- scheelite-type HfGeO4, Cu substituting for Hf, sublattice concentration 1/8: RS-DDH (remark: doubtful: the run may have ended in a false, metastable or unconverged electronic or spin state) calculated width of the largest electronic gap close to E_F 3.725 eV, calculated gap between the highest occupied and lowest unoccupied levels 0.483 eV, total spin magnetic moment of the cell 1 μB, largest on-site spin moment 1.085 μB
- GeSiC2 (space group Ama2): DFT (PBEsol) average DOS within approximately ±0.2 eV of the Fermi level 0.258 states/eV per atom
- ferroelectric orthorhombic ZrO2, H substituting for O (4-fold site), 6.25% H substitution: AM05 total spin magnetic moment of the cell 0.959 μB, largest on-site spin moment 0.167 μB
- orthorhombic Ge8SiC (space group Imm2), neutral Ge vacancy (site 7 of 8), 50-atom supercell, referenced to the pure elements: hybrid DFT (HSE06) (remark: doubtful: it includes the strain energy of another functional's geometry) formation enthalpy 1.92 eV